{"formula": "Ti₅Si₃", "sg": "P6₃/mcm", "case": "interstitial Cl atom, in 1 bar HCl + 1 bar H₂, provided no compound precipitates", "xc": "r2SCAN", "remark": "not checked against measurements", "base-10 logarithm of the solid solubility of chlorine at 800 °C in atoms per matrix atom": -2.4}